Calculated properties

formula & case & theory & remark & result \\
\hline
elementary step Al(CH3)I2* + * → AlI2* + CH3* on Mo(321) & - & harmonic transition-state theory on RPBE//rev-vdW-DF2 & a bond is so stretched that an adsorbate may be little more than its pieces; only an estimate, as no saddle converged; a reactant or product has no intact minimum & log10 of the backward rate constant in s⁻¹ (300 °C, per site at unit coverages) 4.4 \\
the reaction SiCl3N(C(CH3)(NCH3))(CH3)* → SiCl2N(C(CH3)(NCH3))(CH3)* + Cl* on Ni-terminated δ-Ni2Si(100) (axes b < a < c) & - & harmonic transition-state theory on r2SCAN+rVV10//rev-vdW-DF2 & the same calculation in rev-vdW-DF2 missed its lab check on barriers; DFT didn't follow the whole path & log10 of the backward rate constant in s⁻¹ (300 °C, per site at unit coverages) -4.7; log10 of the reaction probability per collision from the gas (300 °C) 0.0 \\
the reaction Al(N(CH3)2)(acac)* → Al(N(CH3)2)* + acac* on Al-terminated θ-CuAl2(001) & acac: acetylacetonate & harmonic transition-state theory on RPBE//rev-vdW-DF2 & the surface itself rearranges; DFT didn't follow the whole path & log10 of the backward rate constant in s⁻¹ (300 °C, per site at unit coverages) 5.4 \\
conversion of surface-bound Al(CH3)3Cl and Rh(CO)2 into surface-bound Al(CH3)2Cl and Rh(CH3)(CO)2 on Rh(111) & - & harmonic transition-state theory on RPBE//rev-vdW-DF2 & the barrier may be too low, as DFT didn't follow the whole path; only an estimate, as no saddle converged & log10 of the backward rate constant in s⁻¹ (300 °C, per site at unit coverages) 2.6 \\
elementary step Al(CH3)2Cl* + * → Al(CH3)Cl* + CH3* on Ni(111) & - & harmonic transition-state theory on r2SCAN+rVV10//rev-vdW-DF2 & the same calculation in rev-vdW-DF2 missed its lab check on barriers; it probably has a faster way to split & log10 of the backward rate constant in s⁻¹ (300 °C, per site at unit coverages) 9.2; log10 of the reaction probability per collision from the gas (300 °C) 0.0 \\
dissociation of CH3C(C)CH2* into CH2CC* and CH3* on Mo/N-terminated β-Mo2N(001) & - & harmonic transition-state theory on RPBE//rev-vdW-DF2 & the program warned about an electronic state & log10 of the backward rate constant in s⁻¹ (300 °C, per site at unit coverages) 3.9 \\
loss of one F atom from adsorbed SiF3CH3 to the Ni/Si-terminated NiSi(111) surface, leaving SiF2CH3* and F* & - & harmonic transition-state theory on RPBE//rev-vdW-DF2 & - & log10 of the backward rate constant in s⁻¹ (300 °C, per site at unit coverages) -3.7; log10 of the reaction probability per collision from the gas (300 °C) -14.9 \\
reaction SiH4* → SiH3* + H* on Si-terminated tetragonal MoSi2(112) precovered with 4.0 N(CH3)2 per nm² & 1.24 nm² of surface per periodic cell & harmonic transition-state theory on rev-vdW-DF2 & this method missed its lab check on clean surfaces' barriers; an adsorbed state may be short-lived; the saddle has no imaginary mode on a rigid slab & log10 of the backward rate constant in s⁻¹ (300 °C, per site at unit coverages) 1.0 \\
the reaction WO(OH)Cl2* → WO2Cl2* + H* on W(110) & - & harmonic transition-state theory on optB88-vdW//rev-vdW-DF2 & the same calculation in rev-vdW-DF2 missed its lab check on barriers; a pose with a barely broken bond is lower & log10 of the backward rate constant in s⁻¹ (300 °C, per site at unit coverages) 1.4 \\
splitting of CH3NC(CH3)NC* into CH3CNCH3* + CN* on the mixed aluminum/rhodium-terminated RhAl(110) surface & - & harmonic transition-state theory on r2SCAN+rVV10//rev-vdW-DF2 & the same calculation in rev-vdW-DF2 missed its lab check on barriers; a lower minimum than the products' lies just after the saddle & log10 of the backward rate constant in s⁻¹ (300 °C, per site at unit coverages) 2.9 \\
MoF5* + Si* → MoF4* + SiF* on Si-terminated Mo3Si(110) & - & harmonic transition-state theory on optB88-vdW//rev-vdW-DF2 & the same calculation in rev-vdW-DF2 missed its lab check on barriers; a bond is so stretched that an adsorbate may be little more than its pieces; the path may rise further; only an estimate, as no saddle converged & log10 of the backward rate constant in s⁻¹ (300 °C, per site at unit coverages) -0.1 \\
splitting of CHNC(CH3)NC* into CH3C(N)NC* + CH* on the mixed aluminum/cobalt-terminated CoAl(110) surface & - & harmonic transition-state theory on r2SCAN+rVV10//rev-vdW-DF2 & the same calculation in rev-vdW-DF2 missed its lab check on barriers; the energy of spin polarization is rev-vdW-DF2's; the program warned about an electronic state; the slab's lower magnetic state isn't used & log10 of the backward rate constant in s⁻¹ (300 °C, per site at unit coverages) -2.2 \\
reaction Cu(hfac)(cod)* + H* → Cu(cod)* + Hhfac* on Cu(111) & Hhfac: hexafluoroacetylacetone (enol), cod: 1,5-cyclooctadiene, hfac: hexafluoroacetylacetonate & harmonic transition-state theory on optB88-vdW//rev-vdW-DF2 & the same calculation in rev-vdW-DF2 missed its lab check on barriers; a lower minimum than the products' lies just after the saddle; DFT didn't follow the whole path & log10 of the backward rate constant in s⁻¹ (300 °C, per site at unit coverages) 10.0 \\
the reaction SiH* → H* + Si* on Ru(10-15) & - & harmonic transition-state theory on optB88-vdW//rev-vdW-DF2 & the same calculation in rev-vdW-DF2 missed its lab check on barriers & log10 of the backward rate constant in s⁻¹ (300 °C, per site at unit coverages) 9.3 \\
elementary step IrH(CO)4* + O* → IrH(CO)3* + CO2* on Ir(111) & - & harmonic transition-state theory on optB88-vdW//rev-vdW-DF2 & the same calculation in rev-vdW-DF2 missed its lab check on barriers; only an estimate, as no saddle converged; a reactant or product has no intact minimum & log10 of the backward rate constant in s⁻¹ (300 °C, per site at unit coverages) 5.7 \\
conversion of adsorbed Ti(N(CH3)2)2Cl2 and AlH2 species into adsorbed Ti(N(CH3)2)2Cl and AlH2Cl species on γ-TiAl(110) with Al termination & - & harmonic transition-state theory on rev-vdW-DF2 & this method missed its lab check on barriers; a bond is so stretched that an adsorbate may be little more than its pieces & log10 of the backward rate constant in s⁻¹ (300 °C, per site at unit coverages) 4.6 \\
AlBrI3* → AlI3* + Br* on the Al-terminated Al3Ta(110) surface & - & harmonic transition-state theory on rev-vdW-DF2 & this method missed its lab check on barriers & log10 of the backward rate constant in s⁻¹ (300 °C, per site at unit coverages) 6.0 \\
reaction TiCpCl3* → Ti(cyclo[CCHCHCHCH])Cl3* + H* on Si-terminated TiSi(210) (axes b < c < a) & - & harmonic transition-state theory on RPBE//rev-vdW-DF2 & a bond is so stretched that an adsorbate may be little more than its pieces; the barrier may be too low, as DFT didn't follow the whole path & log10 of the backward rate constant in s⁻¹ (300 °C, per site at unit coverages) 5.5 \\
reaction TiCp2* + H* → Ti(Cp)* + CpH* on Al-terminated Al3Ti(110) & - & harmonic transition-state theory on r2SCAN+rVV10//rev-vdW-DF2 & the same calculation in rev-vdW-DF2 missed its lab check on barriers; a lower path, on which other bonds change too, may exist; the barrier may be far too high, as the path may not begin at the reactant's lowest pose; the path may not begin at the reactant's pose; DFT didn't follow the whole path & log10 of the backward rate constant in s⁻¹ (300 °C, per site at unit coverages) 2.9 \\
SiH2I2* → SiH2I* + I* on the Si-terminated NbSi2(10-12) surface & - & harmonic transition-state theory on optB88-vdW//rev-vdW-DF2 & the same calculation in rev-vdW-DF2 missed its lab check on barriers; a bond is so stretched that an adsorbate may be little more than its pieces; it probably has a faster way to split & log10 of the backward rate constant in s⁻¹ (300 °C, per site at unit coverages) 6.5 \\
reaction TiF4* + Si* → TiF3* + SiF* on Si-terminated C54-TiSi2(111) & - & harmonic transition-state theory on RPBE//rev-vdW-DF2 & the saddle is only one stage's, and another may be higher; DFT didn't follow the whole path & log10 of the backward rate constant in s⁻¹ (300 °C, per site at unit coverages) 7.4 \\
N2* -> 2 N* on Al-terminated RuAl(100) & - & harmonic transition-state theory on RPBE//rev-vdW-DF2 & - & log10 of the backward rate constant in s⁻¹ (300 °C, per site at unit coverages) -2.8; log10 of the reaction probability per collision from the gas (300 °C) -14.4 \\
SiI2CH3* dissociation to CH3* + SiI2* on Si-terminated WSi2(112) (tetragonal phase) & - & harmonic transition-state theory on r2SCAN+rVV10//rev-vdW-DF2 & the same calculation in rev-vdW-DF2 missed its lab check on barriers; a pose with a barely broken bond is lower; only an estimate, as no saddle converged & log10 of the backward rate constant in s⁻¹ (300 °C, per site at unit coverages) -0.1 \\
loss of one H atom from adsorbed AlH2(CH2CHCH2) to the Al/Ir-terminated IrAl(110) surface, leaving AlH(CH2CHCH2)* and H* & - & harmonic transition-state theory on RPBE//rev-vdW-DF2 & - & log10 of the backward rate constant in s⁻¹ (300 °C, per site at unit coverages) 13.1; log10 of the reaction probability per collision from the gas (300 °C) 0.0 \\
the reaction SiH2I2* → SiHI2* + H* on Si-terminated HfSi(210) (axes b < c < a) & - & harmonic transition-state theory on RPBE//rev-vdW-DF2 & an adsorbate has partly split; it probably has a faster way to split & log10 of the backward rate constant in s⁻¹ (300 °C, per site at unit coverages) 8.8 \\
elementary step *SiCl3OC(CH3)(CHC(CH3)(O)) → *acac + *SiCl3 over CoSi2(111) (Si-terminated) & acac: acetylacetonate & harmonic transition-state theory on rev-vdW-DF2 & this method missed its lab check on barriers; DFT didn't follow the whole path & log10 of the backward rate constant in s⁻¹ (300 °C, per site at unit coverages) -5.5; log10 of the reaction probability per collision from the gas (300 °C) -8.6 \\
surface reaction CH3CH(CH3)O* + NH3* ⟶ CH3CH(CH3)OH* + NH2* on the N/Ti-terminated TiN(100) slab & - & harmonic transition-state theory on r2SCAN+rVV10//rev-vdW-DF2 & the same calculation in rev-vdW-DF2 missed its lab check on barriers; the saddle has no imaginary mode on a rigid slab; a lower minimum than the products' lies just after the saddle & log10 of the backward rate constant in s⁻¹ (300 °C, per site at unit coverages) 13.1 \\
Si2H6* → 2 SiH3* on the Ru/Si-terminated (110) surface of CsCl-type RuSi & - & harmonic transition-state theory on rev-vdW-DF2 & this method missed its lab check on barriers; it probably has a faster way to split & log10 of the backward rate constant in s⁻¹ (300 °C, per site at unit coverages) 5.6; log10 of the reaction probability per collision from the gas (300 °C) 0.0 \\
bond scission of adsorbed SiI3CH2CHCH2 that gives CH2CHCH2* and SiI3* on the Si-terminated (111) surface of NiSi2 & - & harmonic transition-state theory on RPBE//rev-vdW-DF2 & only an estimate, as no saddle converged & log10 of the backward rate constant in s⁻¹ (300 °C, per site at unit coverages) 1.4; log10 of the reaction probability per collision from the gas (300 °C) -15.1 \\